Calculations on C₆H₁₈Cl₂MnN₁₈O₄ [P3] with r²SCAN+rVV10 yield an average electron effective mass of 21.00 m_e.
Calculations on Cu₂O₆PbTe [P1] with r2SCAN yield an average electron effective mass of 2.20 m_e.
Calculations on CsCdCmSe₃ [Cmcm] with r²SCAN+rVV10 yield an average electron effective mass of 2.10 m_e.
With r2SCAN, we obtain for MgPuN2 [C2/m] an average electron effective mass of 12.00 m_e.
With r²SCAN+U+rVV10, we obtain for C₁₀H₃₂CoN₆O₁₆S₂ [P1̄] an average electron effective mass of 8.20 m_e.
Calculations on Rh₂S₃ [R3̄] with r2SCAN yield an average electron effective mass of 0.66 m_e.
Calculations on K₂O₇Te₂ [Imma] with r2SCAN yield an average electron effective mass of 0.51 m_e.
Calculations on BeCl₃Tl [C2/m] with r²SCAN+rVV10 yield an average electron effective mass of 0.54 m_e.
Calculations on BeRb₂Se₂ [Ibam] with r²SCAN+rVV10 yield an average electron effective mass of 0.28 m_e.
With r²SCAN+rVV10, we obtain for Rb₄S₄V [P4₂/nmc] an average electron effective mass of 8.40 m_e.
Calculations on MnO₄Pt [I4₁md] with r²SCAN+U yield an average electron effective mass of 0.55 m_e.
Calculations on ClIn₅Se₅ [P2₁/m] with r²SCAN+rVV10 yield an average electron effective mass of 0.46 m_e.
Calculations on Cs₂MnSe₄Si [Fddd] with r²SCAN+rVV10 yield an average electron effective mass of 1.70 m_e.
With r²SCAN+rVV10, we obtain for C11H16N2O6Zn [P1] an average electron effective mass of 8.10 m_e.
Calculations on As₃ScSr₃ [Cmce] with r²SCAN+rVV10 yield an average electron effective mass of 2.10 m_e.
Calculations on BaO₃Pd [P6₃cm] with r2SCAN yield an average electron effective mass of 2.10 m_e.